Q: What does HSE06 give for Ba on Hf's site next to Ba on Hf's site in monoclinic HfO2 [P21/c] (charge -1, spin 1/2, about C1 symmetry, nucleus: Hf with 7 O at 2.01 to 2.28 Å, 2.01 Å from the atom with the most spin) (remark: this charge is never the stable one; the isotropic part lacks core polarization)?
A: The ¹⁷⁷Hf HFC principal value A_ii (lowest in magnitude) is -25.0 MHz, the ¹⁷⁷Hf principal hyperfine coupling constant (middle by magnitude) is -26.0 MHz and the ¹⁷⁷Hf principal hyperfine coupling constant (largest in magnitude) is -27.6 MHz.